Compound	System	Method	Remark	lg of the reactive collision probability at the surface at 250 °C
pristine (100) surface of TiN	reaction [C4H9S]* + MoO2(acac)2 → acac* + [C4H9S]MoO2(acac) (MoO2(acac)2 = bis(acetylacetonato)dioxomolybdenum) at a full inhibitor layer of butanethiol (bound by BuSH → C4H9S* + ½ H2; 5.6 per nm²), less one molecule per cell,, 1.78 nm² surface unit cell, gas-phase pressure of 10 Pa	transition-state theory on r2SCAN+rVV10	not checked against measurements; a higher saddle may lie on the way; a structure isn't fully relaxed; from a constrained structure, not a true saddle; the reference layer relaxed to a lower form; with estimated vibrations	-28.2